CuGaSSe (space group Cc), +1.2% biaxial strain in the (100) plane by B3LYP -> calculated direct band gap 1.662 eV; vs lab value: unstrained CuGaSSe (I-42d): optical gap = 1.92 eV (absorption)
MnRu3Sn6 (space group P-4c2) by PBE -> largest atomic spin magnetic moment 2.330 μB
CaLa2FeO6 (space group R-3), lattice fixed to that of SrLa2FeO6 by LDA -> largest atomic spin magnetic moment 1.640 μB
W4GeSi7 (space group Pm) by PBE -> minimum first-shell coordination distance d_min of Ge 2.643 Å, d_max from Ge to its first coordination shell 2.678 Å
MnFe2Co (space group Cmmm), (100) in-plane biaxial strain of +1.5% by MEAM (force field) -> atomic volume 11.8 Å^3/atom
Sc3InN4 (space group P2_1/m), uniaxial [100] strain of -0.75% by r2SCAN -> CBM effective mass 0.47 mₑ
TiGe2O6 (space group C2), uniaxial [001] strain of +1.5% by PBEsol -> energy difference ΔE with respect to the unstrained lattice 0.385 meV per atom, tension-positive uniaxial stress 0.784 GPa
KSc2AgS4 (space group P2/m) by PBEsol -> mean first-shell distance at the S site 2.679 Å
VFe2Co (space group P4/mmm) by rev-vdW-DF2 (remark: doubtful) -> net spin moment 1.05 μ_B/atom
SnSi3 (space group P3m1), at 3 GPa by PET-OMat-S (machine-learned potential) (remark: without LO-TO splitting) -> top zone-centre optical mode 464 cm^-1
Sr2NF (space group R-3m) by PET-MAD-S 1.6 (machine-learned potential) -> ΔEf -2.11 eV atom⁻¹
Sc2BiAlO6 (space group R3) by PW91 -> calculated direct band gap 2.656 eV
HfSnNO (space group R3m) by rSCAN (remark: doubtful: it includes the strain energy of another functional's geometry) -> ΔEf -1.73 eV atom⁻¹
B33 ZrNi (space group Cmcm), at 15 GPa by r2SCAN -> N(E) within ~0.2 eV of EF 0.567 states/eV per atom, mean Fermi speed 3.521 10⁵ m/s
In2ClBr, sheet, +1% equibiaxial in-plane strain by WC -> CBM effective mass 0.34 mₑ
ScInGaN3 (space group P3m1), (10-10) in-plane biaxial strain of -2.4% by PBE (remark: doubtful) -> hole effective mass mh* harmonically averaged over directions 0.666 mₑ